DFT results

[PBEsol + dilute-defect thermodynamics] orthorhombic Al-Ni compound Al₃Ni [Pnma], Ni excess of 0.2 at.% (remark: the same calculation in r2SCAN missed its lab check on diffusion in compounds): Ea,eff(V_Al, ∥b, 300 °C), formation + migration = 1.85 eV, Ea,eff(V_Ni, ∥b, 300 °C), formation + migration = 4.13 eV, effective Arrhenius activation energy at 300 °C for interstitial diffusion of Al along [010], defect formation included = 2.76 eV, effective Arrhenius activation energy at 300 °C for interstitial diffusion of Ni along [010], defect formation included = 1.16 eV
[RPBE + dilute-defect thermodynamics] tetragonal copper dialuminide [I4/mcm], Al excess of 0.2 at.% (remark: the same calculation in r2SCAN missed its lab check on diffusion in compounds): effective Ea of diffusion by the Al vacancy mechanism at 300 °C, basal plane, sum of formation and migration energies = 1.87 eV, effective Ea of diffusion by the Cu vacancy mechanism at 300 °C, basal plane, sum of formation and migration energies = 1.56 eV, effective activation energy for diffusion in the basal plane via the Al antisite-vacancy pair at 300 °C (formation + migration) = 1.63 eV, Q_eff (E_f + Em) for diffusion via Al interstitials, ⊥ c, 300 °C = 1.78 eV, Q_eff (E_f + Em) for diffusion via Cu interstitials, ⊥ c, 300 °C = 2.48 eV